DFT-r2SCAN run on BaUON2 (space group P4/mmm, #123) finished: volume = 16.2 Å³ per atom
DFT-r2SCAN run on RhPtSb2 (space group P-3m1, #164) finished: mean atoms-in-molecules (AIM) charge on Rh = -0.45 e, mean atoms-in-molecules (AIM) charge on Pt = -0.76 e, mean atoms-in-molecules (AIM) charge on Sb = 0.60 e